Task: estimate the DFT-PBE result for NbPtS4 (P2/m) (at 6 GPa).
Answer: N(E) within ~0.2 eV of EF 0.632 states/eV per atom

Task: estimate the SCC-DFTB (tight binding) result for Ag (Fm-3m) (+3% uniaxial strain along [110], other dimensions held).
Answer: N(E) within ~0.2 eV of EF 0.346 states/eV per atom, mean magnitude of the group velocity on the Fermi surface 11.53 10⁵ m/s, ΔE vs. the undeformed cell 5.342 meV per atom and σ (uniaxial, tension positive) 3.220 GPa

Q: What does DFT-PBEsol give for C15 HfNi2 (Fd-3m)?
A: The N(E) within ~0.2 eV of EF is 0.634 states/eV per atom.

Q: What does DFT-PBEsol give for BaNi2P2 (I4/mmm) (+2% biaxial strain in the (001) plane)?
A: The N(E) within ~0.2 eV of EF is 0.717 states/eV per atom, the ΔE vs. the undeformed cell is 4.602 meV per atom and the average of the two in-plane principal stresses (tension taken as positive) is 2.194 GPa.